{"formula": "CrFe4Ir", "sg": "No. 216", "case": "neutral Ir vacancy, 24-atom supercell", "xc": "DFT-PBEsol", "remark": "doubtful", "density of electronic states g(E) within roughly 0.4 eV on either side of the Fermi level [states/eV per atom]": 0.969, "degree of spin polarisation around EF [%]": 1.19, "total spin magnetic moment of the cell [μB]": 20.96, "maximum spin magnetic moment on a single atom [μB]": 2.125}
{"formula": "CaTeO4", "sg": "No. 13", "xc": "DFT (r2SCAN)", "calculated maximum gap around the Fermi energy [eV]": 2.704, "calculated energy gap between occupied and unoccupied states [eV]": 2.704}
{"formula": "VNbO4", "sg": "No. 113", "case": "(100) surface plane, slab thickness = 4.7 Å", "xc": "DFT-PBEsol", "net magnetic moment μ [μB per atom]": 0.33}
{"formula": "HfZrSn2S8", "sg": "No. 119", "case": "(100) surface plane, slab thickness = 12.5 Å", "xc": "DFT-PBEsol", "E_surf [J/m2]": 0.34}
{"formula": "Zr2O", "sg": "No. 164", "case": "(11-20) surface plane, slab thickness = 8.2 Å", "xc": "HSE12", "calculated band gap [eV]": 0.00}
{"formula": "Sc3CoIn2", "sg": "No. 123", "case": "neutral antisite In on the Co sublattice, 24-atom supercell", "xc": "DFT (r2SCAN)", "density of electronic states g(E) within roughly 0.4 eV on either side of the Fermi level [states/eV per atom]": 0.491, "degree of spin polarisation around EF [%]": -0.86, "total spin magnetic moment of the cell [μB]": 1.63, "maximum spin magnetic moment on a single atom [μB]": 1.706}
{"formula": "YSc5S6", "sg": "C2/m", "case": "neutral N interstitial, 36-atom cell, from the pure elements", "xc": "hybrid DFT (HSE06)", "remark": "doubtful: it includes the strain energy of another functional's geometry", "formation energy E_f [eV]": -0.16}
{"formula": "SiO2", "sg": "No. 148", "case": "Ga-for-Si substitution, Ga doping level: 8.33%", "xc": "hybrid DFT (HSE06)", "calculated maximum gap around the Fermi energy [eV]": 5.371, "calculated energy gap between occupied and unoccupied states [eV]": 1.695, "total spin magnetic moment of the cell [μB]": 1, "maximum spin magnetic moment on a single atom [μB]": 0.470, "observed": "undoped SiO2 (phase not stated): band gap = 9.0 eV (300 K)"}
{"formula": "SrRhCoSi2", "sg": "I-4m2", "case": "(100) surface, 4.0 Å film", "xc": "BLYP", "remark": "doubtful: it includes the strain energy of another functional's geometry", "E_surf [J/m2]": 1.16}
{"formula": "Ti2Pd3Ag", "sg": "No. 123", "xc": "hybrid DFT (HSE06)", "remark": "doubtful: it includes the strain energy of another functional's geometry", "heat of formation [eV/atom]": -0.47}
{"formula": "BaMoF6", "case": "slab cut parallel to the (11-20) plane, slab thickness of about 11 Å, indexed in the ordered cell, F atoms nearest the surface replaced with Cl", "xc": "hybrid DFT (HSE06)", "calculated band gap [eV]": 0.60}
{"formula": "LaIrAl2", "sg": "R3m", "case": "Co substituting for Ir, 1 in 16", "xc": "rev-vdW-DF2", "density of electronic states g(E) within roughly 0.4 eV on either side of the Fermi level [states/eV per atom]": 0.692}
{"formula": "SrYAgSTe2", "sg": "No. 63", "case": "(010) surface plane, slab thickness = 14.3 Å", "xc": "DFT (r2SCAN)", "EA [eV]": 2.18}
{"formula": "InGa5Se2S4", "sg": "No. 8", "case": "two-dimensional crystal, N = 2 layers", "xc": "HSE12", "effective mass of electrons [m_0]": 0.20}
{"formula": "Pb3CdSeTe3", "sg": "No. 8", "case": "(010) surface plane, slab thickness = 4.4 Å", "xc": "hybrid DFT (HSE06)", "E_surf [J/m2]": 0.13}
{"formula": "YPd5Ga", "sg": "No. 123", "case": "neutral Y vacancy, 28-atom supercell", "xc": "DFT-PBEsol", "density of electronic states g(E) within roughly 0.4 eV on either side of the Fermi level [states/eV per atom]": 0.678}